BaAu2Ga2 [I4/mmm], neutral missing Ga atom, 25-atom simulation cell, with respect to the elemental phases by DFT-HSE06 (remark: doubtful: it includes the strain energy of another functional's geometry) -> formation enthalpy 0.8 eV
In6N3PAs2 [Cm], neutral In on the As site (site 2 of 2), 36-atom simulation cell, with respect to the elemental phases by DFT-r2SCAN -> formation enthalpy 2.1 eV
V2Pt9Zn [P4/mmm], neutral missing Zn atom, 48-atom simulation cell, with respect to the elemental phases by DFT-PBEsol -> formation enthalpy 2.0 eV
BaRh3Ge2 [Imma], neutral Ge vacancy, 36-atom cell, from the pure elements by DFT-r2SCAN -> formation enthalpy 2.9 eV
Ag6InSb [P4/mmm], neutral In interstitial, 32-atom cell, from the pure elements by DFT-HSE06 (remark: doubtful: it includes the strain energy of another functional's geometry) -> formation enthalpy 2.5 eV
RbAgBr3 [I4/m], neutral missing Ag atom (site 2 of 2), 30-atom simulation cell, with respect to the elemental phases by DFT-r2SCAN -> formation enthalpy 1.7 eV
Ga2Al2P3As [Pm], neutral missing P atom (site 3 of 3), 32-atom simulation cell, with respect to the elemental phases by DFT (LDA) (remark: doubtful: it includes the strain energy of another functional's geometry) -> formation enthalpy 3.9 eV
Ca4La [R-3m], neutral La vacancy, 35-atom cell, Ca-rich by PET-OMat-S (machine-learned potential) -> formation enthalpy 1.3 eV
GaAlBN3 [Cc], neutral B-on-Al antisite, 36-atom cell, from the pure elements by r²SCAN+rVV10 (remark: doubtful: it includes the strain energy of another functional's geometry) -> formation enthalpy 1.7 eV
ordered InAs0.2Sb0.8 [C2/m], neutral In on the Sb site (site 1 of 2), 30-atom simulation cell, with respect to the elemental phases by DFT-HSE06 (remark: doubtful: it includes the strain energy of another functional's geometry) -> formation enthalpy 0.0 eV
In2AlTe4 [I-42m], neutral interstitial Al, 28-atom simulation cell, with respect to the elemental phases by PET-OMat-S (machine-learned potential) -> formation enthalpy 1.2 eV
Mg2NiAl3 [P6_3/mmc], neutral missing Mg atom, 36-atom simulation cell, with respect to the elemental phases by BEEF-vdW (remark: doubtful: it includes the strain energy of another functional's geometry) -> formation enthalpy 1.3 eV
UV2O6 [P-31m], neutral missing vanadium atom, 27-atom simulation cell, with respect to the elemental phases by DFT-HSE06 (remark: doubtful: it includes the strain energy of another functional's geometry) -> formation enthalpy 6.6 eV
SrRh2O6 [P-31m], neutral interstitial O, 27-atom simulation cell, with respect to the elemental phases by DFT-HSE06 (remark: doubtful: it includes the strain energy of another functional's geometry) -> formation enthalpy 0.4 eV
Hf4GeC2S [P-6m2], neutral interstitial C, 32-atom simulation cell, with respect to the elemental phases by DFT-r2SCAN -> formation enthalpy 0.9 eV
Sc4TiAs5 [I4/m], neutral missing As atom (next to 4 Sc and 2 Ti), 40-atom simulation cell, with respect to the elemental phases by MACE-MPA-0 (machine-learned potential) -> formation enthalpy 2.7 eV
Zr2TiMoC4 [R3m], neutral C interstitial, 32-atom cell, from the pure elements by DFT (LDA) (remark: doubtful: it includes the strain energy of another functional's geometry) -> formation enthalpy 2.6 eV
MgCoCrS4 [Imma], neutral missing Co atom, 28-atom simulation cell, with respect to the elemental phases by DFT-PBEsol -> formation enthalpy 2.6 eV
Sr2Rh4AgSn3 [P-4m2], neutral Ag on the Rh site (site 2 of 3), 30-atom simulation cell, with respect to the elemental phases by r²SCAN+rVV10 -> formation enthalpy 1.2 eV
Pt6AuSn [P4/mmm], neutral B at an interstitial site, 32-atom simulation cell, with respect to the elemental phases by DFT-PBEsol -> formation enthalpy -0.7 eV
Fr2HCl [R-3m], neutral missing Cl atom, 28-atom simulation cell, with respect to the elemental phases by SOGGA (remark: doubtful: it includes the strain energy of another functional's geometry) -> formation enthalpy 4.1 eV
ZrTi3V2Si6 [Pm], neutral Zr-on-Ti antisite (next to 8 Si, 2 Ti and 2 Zr), 24-atom cell, from the pure elements by DFT-r2SCAN -> formation enthalpy 0.2 eV
Ga4Al2PAs5 [P1], neutral interstitial Al, 24-atom simulation cell, with respect to the elemental phases by DFT-HSE06 (remark: doubtful: it includes the strain energy of another functional's geometry) -> formation enthalpy 3.2 eV
Fe3ZnAl4 [P4/mmm], neutral C at an interstitial site, 32-atom simulation cell, with respect to the elemental phases by DFT-r2SCAN (remark: doubtful) -> formation enthalpy -0.7 eV
Cs2PSe5 [P-1], neutral Se vacancy (site 5 of 5), 32-atom cell, from the pure elements by DFT-r2SCAN -> formation enthalpy 0.4 eV
La2Ir4GaSi3 [P-4m2], neutral Ga on the Si site (5-fold site), 30-atom simulation cell, with respect to the elemental phases by PET-OMat-S (machine-learned potential) -> formation enthalpy 0.8 eV
YAgSnTe3 [P2_1/m], neutral missing Te atom (next to 2 Sn and 3 Y), 24-atom simulation cell, with respect to the elemental phases by PET-OMAD-S (machine-learned potential) -> formation enthalpy 2.9 eV
In5AlP3Sb3 [Cm], neutral P on the In site (site 3 of 5), 36-atom simulation cell, with respect to the elemental phases by MACE-MPA-0+D3(BJ) (machine-learned potential) -> formation enthalpy 1.4 eV
SnGe2Te3 [Cm], neutral Te vacancy (site 1 of 6), 36-atom cell, from the pure elements by DFT-PBEsol -> formation enthalpy 1.7 eV
Sc2Pt3CuSi4 [P-4m2], neutral Pt on the Sc site, 40-atom simulation cell, with respect to the elemental phases by PET-OMat-S (machine-learned potential) -> formation enthalpy 2.6 eV
Nb5Mo3 [P4/mmm], neutral missing Mo atom (site 2 of 2), Nb-rich limit, 32-atom supercell by DFT-HSE06 (remark: doubtful: it includes the strain energy of another functional's geometry) -> formation enthalpy 2.8 eV
Cr2NiB2 [P4/mbm], neutral Cr on the Ni site, 40-atom simulation cell, with respect to the elemental phases by MACE-MPA-0 (machine-learned potential) -> formation enthalpy -0.2 eV